Compound, System, Method, Remark, Quadrupole coupling C_Q of ¹⁷O [MHz], Field-gradient asymmetry η
amorphous indium gallium zinc oxide with an atomic ratio of In:Ga:Zn = 2:1:2, "O atom (neighbours Ga at 1.83 Å (which has 4 O), Zn at 1.97 Å (3 O), In at 2.13 Å (4 O); 2.75 Å from the defect) at an O vacancy (charge 0; the missing O was bonded to 2 In and 1 Zn; nearest metals In at 1.7 Å, In at 1.9 Å, Zn at 2.0 Å, Zn at 2.9 Å and Ga at 3.6 Å)", HSE06 on r2SCAN geometries, "such values missed their lab check; a learned potential made the glass; the sign means little, as η is near 1", -5.27, 0.93